Calculated properties

- Ni₅InSe (P4/mmm), I replacing Se, 1/4 substitution: DFT-PBEsol DOS within ~0.4 eV of E_F 0.653 states/eV per atom
- Ni₃AuIn₂ (P6̄m2), neutral In antisite on the Ni site, 36-atom supercell: DFT (LDA) DOS within ~0.4 eV of E_F 0.595 states/eV per atom